According to rev-vdW-DF2//r2SCAN+rVV10, the reaction Ru(tmm)(CO)3 → Ru(tmm)(CO)2* + CO (Ru(tmm)(CO)3 = tricarbonyl(trimethylenemethane)ruthenium) at a full inhibitor layer of acetylacetone (enol) (bound by Hacac + OH* → C5H7O2* + H2O; 2.8 per nm²), less one molecule per cell, on wz-CoO(0001) with 5.7 bridging OH nm⁻², as a model of the native oxide on cobalt (1.40 nm² cell) (remark: not checked against measurements; this method nearly closes the oxide's gap) has a reaction energy to the adsorbed products, relative to the separated reactants of 0.54 eV and a ΔE_rxn (separated reactants → separated products) of 0.87 eV.

According to HSE06, a defect pair of a substitutional N impurity at the O site and an O monovacancy in hafnon (hafnium orthosilicate) (charge +2, spin 1/2, about Cs symmetry, nucleus: O with 1 Si at 1.63 Å and 2 Hf at 2.14 to 2.19 Å, 2.95 Å from the atom with the most spin, mean of 2 alike) has a ¹⁷O Fermi contact term of -1.42 MHz, a ¹⁷O anisotropic hfi parameter (A∥ − a)/2 of -1.17 MHz, a Voronoi spin population of the atom of 0.005 electrons and a spin-up minus spin-down p occupation in the atom's PAW sphere of 0.004 electrons.

According to scalar-relativistic r2SCAN, an isolated Tc⁰–Os⁰ atom pair (lowest electronic state found, spin-unrestricted) has a spin-squared expectation value ⟨S²⟩ at 0.35 Å of 1.76, a spin-squared expectation value ⟨S²⟩ at 0.4 Å of 3.77, a spin-squared expectation value ⟨S²⟩ at 0.45 Å of 8.75, a spin-squared expectation value ⟨S²⟩ at 0.5 Å of 8.75, a spin-squared expectation value ⟨S²⟩ at 0.6 Å of 8.75 and a spin-squared expectation value ⟨S²⟩ at 0.7 Å of 8.75.

According to r2SCAN, O-vacancy defect near the interface of an amorphous Al₂O₃ film on amorphous InGaZn₄O₇ (0.7 Å into the amorphous Al2O3 from interface 1, at a site bonded to 2 Al + 1 Zn) (remark: one site in one model; one charge is only metastable; includes a wider rearrangement of the stack; not converged with the cell's size; a lower structure may be missing; the same calculation in HSE06 missed its lab check) has a (+2/+1) charge transition level above the VBM of amorphous InGaZn₄O₇ of 2.95 eV and a (+2/0) charge transition level above the VBM of amorphous InGaZn₄O₇ of 2.26 eV.

At the HSE06 level, a defect pair of a substitutional F impurity at the C site and a substitutional N impurity at the C site in 4H-silicon carbide (#186) (4H polytype, charge -1, spin 1/2, on the hexagonal site of C and the quasi-cubic site of C, about C1 symmetry, nucleus: Si with 3 C at 1.88 to 1.96 Å and 1 F at 2.01 Å, with the most spin) (remark: the isotropic part lacks core polarization) shows an isotropic part of the ²⁹Si hyperfine tensor of -354 MHz and an axial component b of the ²⁹Si hyperfine tensor (A∥ = a + 2b) of -28.7 MHz.

At the HSE06 on r2SCAN geometries level, an O atom (bonded to 1 In, 1 Ga and 2 Zn; 3.21 Å from the defect) at interstitial H (charge +1; as a hydroxyl; nearest metals Zn at 2.4 Å, Ga at 2.4 Å, Ga at 2.5 Å, Ga at 2.5 Å and Zn at 2.6 Å) in amorphous In-Ga-Zn-O (In:Ga:Zn = 1:3:6) (remark: such values missed their lab check; a learned potential made the glass; includes a lasting rearrangement of the glass) shows a C_Q(¹⁷O) of -3.42 MHz.

At the transition-state theory on rev-vdW-DF2//r2SCAN+rVV10 level, the reaction O-H* + HfCl4 → O-HfCl3* + HCl at a full inhibitor layer of 3-hexyne (bound by hexyne + H* → C6H11*; 2.5 per nm²), less one molecule per cell, on OH-terminated amorphous HfO₂ (6.7 OH nm⁻²) (1.19 nm² cell, gas at 10 Pa) (remark: not checked against measurements; one patch of a glass that a learned potential made; with estimated vibrations) shows a log₁₀ of the net reaction rate per surface site (s⁻¹) at 150 °C, side reactions ignored of 4.2, a log₁₀ of the net reaction rate per surface site (s⁻¹) at 250 °C, side reactions ignored of 4.1 and a log₁₀ of the net reaction rate per surface site (s⁻¹) at 350 °C, side reactions ignored of 4.1.

At the PBEsol level, delta-Ga (R-3m) (r2SCAN structure) shows a ρ₀λ product along a (constant mean free path approximation) of 10.6 ×10⁻¹⁶ Ω m², a (ρ₀λ)_c, constant mean free path of 9.99 ×10⁻¹⁶ Ω m² and a ρ_0λ from the directionally averaged conductivity in the constant-mean-free-path approximation of 10.4 ×10⁻¹⁶ Ω m².